Calculated properties

Y2ZrIn3 in P4/mmm by DFT-r2SCAN => net spin moment 0.0 Bohr magnetons per atom
C4H20MnN4Te2 in C2/c by r²SCAN+rVV10 => largest on-site spin moment (sphere-integrated) 4.23 μ_B, mean spin splitting ⟨ΔE_s⟩ of the filled bands (topmost 1 eV) 0.016 eV, mean spin splitting ⟨ΔE_s⟩ of the empty bands (lowest 1 eV) 0.017 eV, stabilization energy of the best altermagnetic state over the best competing magnetic state -0.1 meV per magnetic atom
VPt9Zn2 in P4/mmm by DFT-r2SCAN => average net Bader charge per V atom 1.45 e, average net Bader charge per Pt atom -0.34 e, average net Bader charge per Zn atom 0.78 e
ordered CsSr0.5Ca0.5Br3 in Fm-3m by r²SCAN+rVV10 => conduction-band density-of-states effective mass 0.36 m₀, conduction-band effective DOS at 300 K 5.4e+18 per cm³, energy distance from the lowest conduction band to the next 0.36 eV, m_h 2.0 m₀, hole density-of-states effective mass 7.6 m₀, VB effective density of states at 300 K 5.2e+20 per cm³
BiInO3 in Pcca by DFT-r2SCAN => conduction-band density-of-states effective mass 0.34 m₀, conduction-band effective DOS at 300 K 4.9e+18 per cm³, energy distance from the lowest conduction band to the next 1.57 eV, m_h 2.2 m₀, hole density-of-states effective mass 3.2 m₀, VB effective density of states at 300 K 1.4e+20 per cm³
ThAg5 in F-43m by DFT-r2SCAN => Ag–Ag nearest-neighbor distance 2.75 Å, Th–Ag nearest-neighbor distance 3.25 Å
C4H3BrClN3 in P21/c by r²SCAN+rVV10 => conduction-band density-of-states effective mass 7.6 m₀, conduction-band effective DOS at 300 K 5.3e+20 per cm³, energy distance from the lowest conduction band to the next 0.00 eV, m_h 4.1 m₀, hole density-of-states effective mass 4.0 m₀, VB effective density of states at 300 K 2e+20 per cm³
MgSnTe2 in P3m1 by r²SCAN+rVV10 => hydrostatic pressure coefficient of the energy gap -26.3 meV/GPa, computed hydrostatic deformation potential of the gap (dE_g/dlnV) 0.94 eV, computed a_V (lowest direct gap) 1.48 eV, K 35.7 GPa
La3IrAu in Pnma by DFT-r2SCAN => Au 5d electron count per atom (filled states) 9.6, band center ε_5d − E_F of occupied Au states -4.96 eV
Rb3AgHg2Cl8 in P-3m1 by DFT-HSE06 => computed band gap 2.6 eV
AgNiO(AsO4) in P-1 by r²SCAN+U shifted to the HSE06 gap => refractive index n (λ → ∞) 2.69, electronic part of the relative permittivity (ε_el) 7.22, refractive index n (λ = 589 nm) 3.09, birefringence in the long-wavelength limit 1.208, birefringence at 589 nm 1.818, threshold energy for direct absorption of 1 per micrometer 1.94 eV
Ta3W in Pm-3n by DFT-r2SCAN => average net Bader charge per Ta atom 0.43 e, average net Bader charge per W atom -1.28 e